Computed values

Formula, Symmetry, Case, Theory, Seebeck coefficient at 600 K (doping 1e+18 per cm³) [μV/K], Seebeck coefficient at 600 K (doping 1e+19 per cm³) [μV/K], Seebeck coefficient at 600 K (doping 1e+20 per cm³) [μV/K], Seebeck coefficient at 600 K (doping 1e+21 per cm³) [μV/K]
ZnAgAsS₃, "Cc, #9", positive charge carriers (holes), r²SCAN with spin–orbit coupling, 710, 512, 316, 136
TaNb3V4O20, Pm, holes, r²SCAN with spin–orbit coupling, 750, 552, 354, 159